Computed values

compound, space group, case, theory, remark, result
a-InGaZnO₄, -, "Zn atom (with a share of the trapped electrons; neighbours O at 2.03, 2.04, 2.09 and 2.26 Å; nearest metal In at 2.64 Å; 1.91 Å from the defect) at an O vacancy (charge 0; the missing O was bonded to 1 In, 1 Ga and 2 Zn; nearest metals In at 1.7 Å, Zn at 1.9 Å, Zn at 2.1 Å, Ga at 2.6 Å and In at 3.3 Å)", HSE06 ΔSCF on r²SCAN geometries, not checked against measurements; a learned potential made the glass, ΔE_B(Zn 2p) with respect to the pristine-film Zn average -0.25 eV
amorphous In-Zn oxide (In:Zn = 1:3), -, nearest metal to an H on metal at an O vacancy holding one H (charge +1), r²SCAN ΔSCF, "not checked against measurements; a learned potential made the glass; without the cell's charged background, about 0.2 eV higher per unit of positive charge; some sites aren't minima in HSE06; some sites include a lasting rearrangement of the glass", "mean Zn 2p core-level binding-energy shift over 12 Zn sites (relative to the Zn mean in the defect-free film) 0.38 eV; Zn 2p XPS binding-energy shift from the element's average in the defect-free film (lowest of 12 sites occupied by Zn) 0.09 eV; highest zinc 2p binding-energy shift among the 12 sites occupied by zinc, with that element's mean in the defect-free film taken as zero 1.03 eV"
amorphous InGaZnO_x (In/Ga/Zn molar ratio 3/1/2), -, "Zn atom (neighbours O at 1.91, 2.01 and 2.05 Å; H at 1.67 Å; nearest metal Zn at 2.66 Å; 1.67 Å from the defect) at an O vacancy holding one H (charge -1; as H on metal; the missing O was bonded to 2 In and 2 Zn; nearest metals In at 1.3 Å, In at 1.7 Å, In at 2.8 Å, Zn at 3.8 Å and Ga at 3.8 Å)", HSE06 ΔSCF on r²SCAN geometries, "not checked against measurements; a learned potential made the glass; metals trap two of the electrons, and in HSE06 such forms are almost never as stable as charge +1; without the cell's charged background, about 0.2 eV higher per unit of positive charge", ΔE_B(Zn 2p) with respect to the pristine-film Zn average 0.12 eV
amorphous gallium zinc oxide with an atomic Ga:Zn ratio of 1:5, -, "Zn atom (neighbours O at 1.88, 1.96 and 2.02 Å; H at 1.66 Å; nearest metal Zn at 2.84 Å; 1.66 Å from the defect) at an O vacancy holding one H (charge -1; as H on metal; the missing O was bonded to 1 Ga and 3 Zn; nearest metals Zn at 1.4 Å, Zn at 1.9 Å, Zn at 2.0 Å, Ga at 2.3 Å and Zn at 3.3 Å)", HSE06 ΔSCF on r²SCAN geometries, "not checked against measurements; a learned potential made the glass; it may ionize in a larger cell; metals trap two of the electrons, and in HSE06 such forms are almost never as stable as charge +1; without the cell's charged background, about 0.2 eV higher per unit of positive charge", ΔE_B(Zn 2p) with respect to the pristine-film Zn average -0.10 eV
amorphous gallium zinc oxide with an atomic Ga:Zn ratio of 1:1, -, "Zn atom (with a share of the trapped electrons; neighbours O at 1.99, 2.02 and 2.29 Å; nearest metal Ga at 2.51 Å; 1.57 Å from the defect) at an O vacancy (charge 0; the missing O was bonded to 2 Ga and 1 Zn; nearest metals Zn at 1.6 Å, Ga at 1.6 Å, Ga at 2.7 Å, Zn at 3.7 Å and Ga at 3.7 Å)", HSE06 ΔSCF on r²SCAN geometries, not checked against measurements; a learned potential made the glass, ΔE_B(Zn 2p) with respect to the pristine-film Zn average -0.06 eV
amorphous InGaZnO_x (In/Ga/Zn molar ratio 1/1/2), -, "Zn atom (with a share of the trapped electrons; neighbours O at 1.98, 2.00 and 2.12 Å; nearest metal Zn at 2.74 Å; 4.29 Å from the defect) at interstitial H (charge -1; as a hydroxyl; nearest metals Zn at 2.4 Å, Zn at 2.4 Å, Zn at 2.5 Å, Ga at 2.8 Å and In at 3.0 Å)", HSE06 ΔSCF on r²SCAN geometries, "not checked against measurements; a learned potential made the glass; it may ionize in a larger cell; metals trap two of the electrons, and in HSE06 such forms are almost never as stable as charge +1; without the cell's charged background, about 0.2 eV higher per unit of positive charge", ΔE_B(Zn 2p) with respect to the pristine-film Zn average -0.27 eV
amorphous indium zinc oxide with an atomic In:Zn ratio of 1:2, -, metal atom (of those within 4 Å) whose 1s level changes most at an O vacancy (charge +2), r²SCAN ΔSCF, "not checked against measurements; a learned potential made the glass; without the cell's charged background, about 0.2 eV higher per unit of positive charge; some sites include a lasting rearrangement of the glass", "mean Zn 2p core-level binding-energy shift over 4 Zn sites (relative to the Zn mean in the defect-free film) 0.77 eV; Zn 2p XPS binding-energy shift from the element's average in the defect-free film (lowest of 4 sites occupied by Zn) 0.59 eV; highest zinc 2p binding-energy shift among the 4 sites occupied by zinc, with that element's mean in the defect-free film taken as zero 1.12 eV"
amorphous indium zinc oxide with an atomic In:Zn ratio of 1:5, -, "Zn atom (neighbours O at 1.89, 1.96 and 2.00 Å; H at 1.71 Å; nearest metal Zn at 2.77 Å; 1.71 Å from the defect) at an O vacancy holding one H (charge +1; as H on metal; the missing O was bonded to 1 In and 3 Zn; nearest metals Zn at 1.9 Å, Zn at 2.0 Å, In at 2.4 Å, Zn at 2.8 Å and Zn at 3.1 Å)", HSE06 ΔSCF on r²SCAN geometries, "not checked against measurements; a learned potential made the glass; without the cell's charged background, about 0.2 eV higher per unit of positive charge", ΔE_B(Zn 2p) with respect to the pristine-film Zn average 0.37 eV
wurtzite ZnO, P63mc, "Li on Zn's site, charge -1, atom: Zn with 4 O at 1.93 to 2.01 Å, 3.2 Å from the defect", PBEsol ΔSCF on r²SCAN geometries, "such values missed their lab check, which had only other elements", "E_B(Zn 2p) − E_B(Zn 2p, perfect crystal) -0.48 eV"